Formula & Symmetry & System & Method & Remark & Result \\
\hline
Ga$_2$Lu$_2$PdPt$_3$ & P3m1, #156 & - & MACE-MPA-0 (machine-learned potential) & - & G$_{VRH}$ 39.72 GPa; Young's modulus (Voigt–Reuss–Hill average) 107.6 GPa; elastic stiffness constant C$_{11}$ 179.1 GPa; elastic stiffness constant C$_{12}$ 113.9 GPa; elastic stiffness constant C$_{13}$ 83.13 GPa; elastic stiffness constant C$_{33}$ 189.6 GPa \\
CrCu$_4$ & I4/m, #87 & - & SevenNet-l3i5 (machine-learned potential) & - & G$_{VRH}$ 35.39 GPa; Young's modulus (Voigt–Reuss–Hill average) 97.36 GPa; elastic stiffness constant C$_{11}$ 169.8 GPa; elastic stiffness constant C$_{12}$ 110.3 GPa; elastic stiffness constant C$_{13}$ 114.3 GPa; elastic stiffness constant C$_{33}$ 154.9 GPa \\
AgInOS & P2$_1$/c, #14 & - & MACE-MPA-0 (machine-learned potential) & doubtful & G$_{VRH}$ 19.53 GPa; Young's modulus (Voigt–Reuss–Hill average) 51.47 GPa; Poisson's ratio (Hill) 0.318; aggregate compressional wave velocity V$_P$ 3.655 km/s; transverse sound velocity v$_t$ of the polycrystalline aggregate 1.889 km/s; Debye temperature from elastic wave velocities 229.9 K \\
Mo$_5$Ti & Cmmm, #65 & at the lattice parameters of HfMo$_5$ & PET-OMat-S (machine-learned potential) & - & G$_{VRH}$ 74.18 GPa; Young's modulus (Voigt–Reuss–Hill average) 196.5 GPa; Poisson's ratio (Hill) 0.324; aggregate compressional wave velocity V$_P$ 5.677 km/s; transverse sound velocity v$_t$ of the polycrystalline aggregate 2.895 km/s; Debye temperature from elastic wave velocities 379.4 K \\
CsNa2P & Pmmn & - & PET-OMat-S (machine-learned potential) & - & G$_{VRH}$ 7.88 GPa; Young's modulus (Voigt–Reuss–Hill average) 19.90 GPa; Poisson's ratio (Hill) 0.262; aggregate compressional wave velocity V$_P$ 3.034 km/s; transverse sound velocity v$_t$ of the polycrystalline aggregate 1.722 km/s; Debye temperature from elastic wave velocities 178.1 K \\
CCoLa$_2$Pt & P4/mmm, #123 & at the lattice parameters of La$_2$CoAuC & MACE-MPA-0 (machine-learned potential) & - & G$_{VRH}$ 25.22 GPa; Young's modulus (Voigt–Reuss–Hill average) 68.82 GPa; elastic stiffness constant C$_{11}$ 134.3 GPa; elastic stiffness constant C$_{12}$ 56.93 GPa; elastic stiffness constant C$_{13}$ 38.78 GPa; elastic stiffness constant C$_{33}$ 237.3 GPa \\
cubic Laves phase LaOs$_2$ & - & - & MACE-MPA-0 (machine-learned potential) & - & G$_{VRH}$ 30.33 GPa; Young's modulus (Voigt–Reuss–Hill average) 86.15 GPa; elastic stiffness constant C$_{11}$ 217.5 GPa; elastic stiffness constant C$_{12}$ 160.6 GPa; elastic stiffness constant C$_{44}$ 31.66 GPa; Poisson's ratio (Hill) 0.420 \\
MnPd$_6$Ti & P4/mmm, #123 & - & PET-OMat-S (machine-learned potential) & - & G$_{VRH}$ 67.47 GPa; Young's modulus (Voigt–Reuss–Hill average) 176.8 GPa; elastic stiffness constant C$_{11}$ 210.3 GPa; elastic stiffness constant C$_{12}$ 131.1 GPa; elastic stiffness constant C$_{13}$ 127.3 GPa; elastic stiffness constant C$_{33}$ 205.5 GPa \\
TaRhCoZn & I-4m2 & - & SevenNet-0 (machine-learned potential) & - & G$_{VRH}$ 28.50 GPa; Young's modulus (Voigt–Reuss–Hill average) 81.41 GPa; elastic stiffness constant C$_{11}$ 222.4 GPa; elastic stiffness constant C$_{12}$ 161.0 GPa; elastic stiffness constant C$_{13}$ 179.8 GPa; elastic stiffness constant C$_{33}$ 215.2 GPa \\
IrTi$_5$ & C2/m, #12 & - & PET-MAD-S 1.6 (machine-learned potential) & - & G$_{VRH}$ 58.39 GPa; Young's modulus (Voigt–Reuss–Hill average) 152.0 GPa; Poisson's ratio (Hill) 0.301; aggregate compressional wave velocity V$_P$ 5.307 km/s; transverse sound velocity v$_t$ of the polycrystalline aggregate 2.830 km/s; Debye temperature from elastic wave velocities 370.6 K \\
CoO$_6$Sb$_2$ & P-31m, #162 & - & DFT (PBEsol) & - & G$_{VRH}$ 58.77 GPa; Young's modulus (Voigt–Reuss–Hill average) 155.4 GPa; elastic stiffness constant C$_{11}$ 292.4 GPa; elastic stiffness constant C$_{12}$ 159.5 GPa; elastic stiffness constant C$_{13}$ 83.31 GPa; elastic stiffness constant C$_{33}$ 165.0 GPa \\
Al$_5$Ir$_3$Pt$_2$ & P4/mmm, #123 & - & MACE-MPA-0 (machine-learned potential) & - & G$_{VRH}$ 85.72 GPa; Young's modulus (Voigt–Reuss–Hill average) 230.0 GPa; elastic stiffness constant C$_{11}$ 400.7 GPa; elastic stiffness constant C$_{12}$ 130.2 GPa; elastic stiffness constant C$_{13}$ 204.2 GPa; elastic stiffness constant C$_{33}$ 301.0 GPa \\
CaLaIrPt & Amm2 & - & PET-OMat-S (machine-learned potential) & - & G$_{VRH}$ 28.67 GPa; Young's modulus (Voigt–Reuss–Hill average) 75.89 GPa; Poisson's ratio (Hill) 0.324; aggregate compressional wave velocity V$_P$ 3.343 km/s; transverse sound velocity v$_t$ of the polycrystalline aggregate 1.707 km/s; Debye temperature from elastic wave velocities 197.7 K \\
ordered Cs$_2$MgSn$_{0.5}$Si$_{0.5}$ & Amm2, #38 & - & DFT (r2SCAN) & - & G$_{VRH}$ 5.26 GPa; Young's modulus (Voigt–Reuss–Hill average) 13.81 GPa; Poisson's ratio (Hill) 0.313; aggregate compressional wave velocity V$_P$ 2.406 km/s; transverse sound velocity v$_t$ of the polycrystalline aggregate 1.256 km/s \\
CoGaNiRu & F-43m, #216 & - & MACE-MPA-0 (machine-learned potential) & - & G$_{VRH}$ 49.75 GPa; Young's modulus (Voigt–Reuss–Hill average) 137.6 GPa; elastic stiffness constant C$_{11}$ 211.5 GPa; elastic stiffness constant C$_{12}$ 187.2 GPa; elastic stiffness constant C$_{44}$ 114.1 GPa; Poisson's ratio (Hill) 0.383 \\
Br$_2$Cl$_2$MgNa$_2$ & Cmmm, #65 & - & vdW-DF2 & - & G$_{VRH}$ 12.01 GPa; Young's modulus (Voigt–Reuss–Hill average) 30.13 GPa; Poisson's ratio (Hill) 0.254; aggregate compressional wave velocity V$_P$ 3.677 km/s; transverse sound velocity v$_t$ of the polycrystalline aggregate 2.111 km/s \\
O$_5$PV & P4/nmm, #129 & initial symmetry P4/n & PET-OMAD-S (machine-learned potential) & - & G$_{VRH}$ 31.58 GPa; Young's modulus (Voigt–Reuss–Hill average) 78.43 GPa; elastic stiffness constant C$_{11}$ 241.0 GPa; elastic stiffness constant C$_{12}$ 89.96 GPa; elastic stiffness constant C$_{13}$ 15.48 GPa; elastic stiffness constant C$_{33}$ 18.79 GPa \\
GeNiPtSi & Pm, #6 & - & SevenNet-0 (machine-learned potential) & - & G$_{VRH}$ 33.28 GPa; Young's modulus (Voigt–Reuss–Hill average) 92.94 GPa; Poisson's ratio (Hill) 0.396; aggregate compressional wave velocity V$_P$ 4.361 km/s; transverse sound velocity v$_t$ of the polycrystalline aggregate 1.807 km/s; Debye temperature from elastic wave velocities 250.0 K \\
Sr2PtI & P21/m & - & PET-OMat-S (machine-learned potential) & - & G$_{VRH}$ 13.91 GPa; Young's modulus (Voigt–Reuss–Hill average) 35.77 GPa; Poisson's ratio (Hill) 0.286; aggregate compressional wave velocity V$_P$ 2.744 km/s; transverse sound velocity v$_t$ of the polycrystalline aggregate 1.502 km/s; Debye temperature from elastic wave velocities 154.7 K \\
Al$_2$Bi$_3$Ga & P3m1, #156 & - & DFT (r2SCAN) & - & G$_{VRH}$ 24.27 GPa; Young's modulus (Voigt–Reuss–Hill average) 61.51 GPa; elastic stiffness constant C$_{11}$ 79.18 GPa; elastic stiffness constant C$_{12}$ 30.52 GPa; elastic stiffness constant C$_{13}$ 20.26 GPa; elastic stiffness constant C$_{33}$ 95.58 GPa \\
Cd$_7$Se$_3$Te$_4$ & R3m, #160 & - & MACE-MPA-0 (machine-learned potential) & - & G$_{VRH}$ 12.56 GPa; Young's modulus (Voigt–Reuss–Hill average) 33.75 GPa; elastic stiffness constant C$_{11}$ 57.04 GPa; elastic stiffness constant C$_{12}$ 27.30 GPa; elastic stiffness constant C$_{13}$ 23.06 GPa; elastic stiffness constant C$_{33}$ 62.34 GPa \\
Au$_3$Sr & R-3m, #166 & - & PET-OMat-S (machine-learned potential) & - & G$_{VRH}$ 15.76 GPa; Young's modulus (Voigt–Reuss–Hill average) 43.20 GPa; elastic stiffness constant C$_{11}$ 113.4 GPa; elastic stiffness constant C$_{12}$ 70.65 GPa; elastic stiffness constant C$_{13}$ 28.82 GPa; elastic stiffness constant C$_{33}$ 62.42 GPa \\
HfGeSi4N8 & Pm & - & MACE-MPA-0 (machine-learned potential) & - & G$_{VRH}$ 72.11 GPa; Young's modulus (Voigt–Reuss–Hill average) 192.3 GPa; Poisson's ratio (Hill) 0.333; aggregate compressional wave velocity V$_P$ 7.786 km/s; transverse sound velocity v$_t$ of the polycrystalline aggregate 3.893 km/s; Debye temperature from elastic wave velocities 570.2 K \\
Li$_3$O$_4$V & C2/m, #12 & - & MACE-MPA-0+D3(BJ) (machine-learned potential) & - & G$_{VRH}$ 76.30 GPa; Young's modulus (Voigt–Reuss–Hill average) 187.3 GPa; Poisson's ratio (Hill) 0.228; aggregate compressional wave velocity V$_P$ 8.083 km/s; transverse sound velocity v$_t$ of the polycrystalline aggregate 4.801 km/s; Debye temperature from elastic wave velocities 775.1 K \\
Cs$_3$GeSb$_3$ & Cm, #8 & - & MACE-MPA-0 (machine-learned potential) & - & G$_{VRH}$ 7.74 GPa; Young's modulus (Voigt–Reuss–Hill average) 19.84 GPa; Poisson's ratio (Hill) 0.281; aggregate compressional wave velocity V$_P$ 2.361 km/s; transverse sound velocity v$_t$ of the polycrystalline aggregate 1.303 km/s; Debye temperature from elastic wave velocities 122.9 K \\
Cr2PtPdNi2 & P4/mmm & - & PET-OMat-S (machine-learned potential) & not the ground state & G$_{VRH}$ 98.30 GPa; Young's modulus (Voigt–Reuss–Hill average) 251.9 GPa; elastic stiffness constant C$_{11}$ 370.4 GPa; elastic stiffness constant C$_{12}$ 81.82 GPa; elastic stiffness constant C$_{13}$ 138.5 GPa; elastic stiffness constant C$_{33}$ 273.4 GPa \\
CsNa$_2$Se$_4$Ta & I-42m, #121 & - & DFT (r2SCAN) & - & G$_{VRH}$ 7.56 GPa; Young's modulus (Voigt–Reuss–Hill average) 20.10 GPa; elastic stiffness constant C$_{11}$ 39.32 GPa; elastic stiffness constant C$_{12}$ 17.00 GPa; elastic stiffness constant C$_{13}$ 11.45 GPa \\
IrRb$_4$S$_4$ & C2/m, #12 & at the lattice parameters of Cs$_4$IrS$_4$ & DFT (r2SCAN) & - & G$_{VRH}$ 5.65 GPa; Young's modulus (Voigt–Reuss–Hill average) 14.26 GPa; max. atomic spin moment m$_s$ 1.414 μ_B; Poisson's ratio (Hill) 0.261; aggregate compressional wave velocity V$_P$ 2.270 km/s; transverse sound velocity v$_t$ of the polycrystalline aggregate 1.290 km/s \\
F$_2$SeTh & Pmmn, #59 & - & SevenNet-l3i5 (machine-learned potential) & - & G$_{VRH}$ 30.27 GPa; Young's modulus (Voigt–Reuss–Hill average) 83.20 GPa; Poisson's ratio (Hill) 0.374; aggregate compressional wave velocity V$_P$ 4.279 km/s; transverse sound velocity v$_t$ of the polycrystalline aggregate 1.918 km/s; Debye temperature from elastic wave velocities 247.6 K \\
ordered Mg$_{0.25}$Hg$_{0.75}$Se$_{0.75}$Te$_{0.25}$ & P3m1, #156 & - & DFT (r2SCAN) & - & G$_{VRH}$ 13.63 GPa; Young's modulus (Voigt–Reuss–Hill average) 37.25 GPa; elastic stiffness constant C$_{11}$ 65.49 GPa; elastic stiffness constant C$_{12}$ 40.05 GPa; elastic stiffness constant C$_{13}$ 32.46 GPa; elastic stiffness constant C$_{33}$ 76.61 GPa \\
B$_3$Ga$_4$Sb$_7$ & R3, #146 & - & MACE-MPA-0 (machine-learned potential) & - & G$_{VRH}$ 28.05 GPa; Young's modulus (Voigt–Reuss–Hill average) 73.26 GPa; elastic stiffness constant C$_{11}$ 106.1 GPa; elastic stiffness constant C$_{12}$ 44.82 GPa; elastic stiffness constant C$_{13}$ 37.67 GPa; elastic stiffness constant C$_{33}$ 113.4 GPa \\
LiNbRuSi & F-43m, #216 & - & GAM & - & G$_{VRH}$ 107.1 GPa; Young's modulus (Voigt–Reuss–Hill average) 272.6 GPa; elastic stiffness constant C$_{11}$ 288.5 GPa; elastic stiffness constant C$_{12}$ 155.8 GPa; elastic stiffness constant C$_{44}$ 147.6 GPa \\